{"compound": "Ag₂GeTeS₂", "space_group": "Imm2", "system": "(121) slab", "method": "r2SCAN+rVV10", "surface energy [J/m2]": 0.45}
{"compound": "AuSiP", "space_group": "R3m", "system": "(01-12) slab", "method": "r2SCAN+rVV10", "remark": "may be polar", "surface energy [J/m2]": 1.22}
{"compound": "Ta₆Zn₇", "space_group": "R-3m", "system": "(01-18) slab", "method": "r²SCAN", "surface energy [J/m2]": 2.47}
{"compound": "K2Si2O5", "space_group": "C2/c", "system": "(10-1) surface", "method": "r²SCAN", "remark": "perhaps lowered by a distortion", "surface energy [J/m2]": 0.57}
{"compound": "C₄S₂F₁₂", "space_group": "P2₁/c", "system": "(102) slab", "method": "r2SCAN+rVV10", "surface energy [J/m2]": 0.12}
{"compound": "Cs₁₆Hg₇SnI₈Br₂₄", "space_group": "Cm", "system": "(22-1) slab", "method": "r²SCAN", "surface energy [J/m2]": 0.09}
{"compound": "Ba₂CuO₂I", "space_group": "P2₁/m", "system": "(210) slab", "method": "r²SCAN", "surface energy [J/m2]": 0.35}
{"compound": "Hg5SeS4", "space_group": "R3m", "system": "(11-20) surface", "method": "r2SCAN+rVV10", "surface energy [J/m2]": 0.35}
{"compound": "La₅Al₂", "space_group": "Ibam", "system": "(021) slab", "method": "r²SCAN", "surface energy [J/m2]": 0.81}
{"compound": "Hg4BeSe5", "space_group": "I-4", "system": "(210) surface", "method": "r²SCAN", "surface energy [J/m2]": 0.23}
{"compound": "Nb₅Si₂As", "space_group": "I4/mcm", "system": "(103) slab", "method": "r²SCAN", "surface energy [J/m2]": 2.33}
{"compound": "ThGa₂", "space_group": "I4₁/amd", "system": "(112) slab", "method": "GGA-PBEsol", "surface energy [J/m2]": 1.31}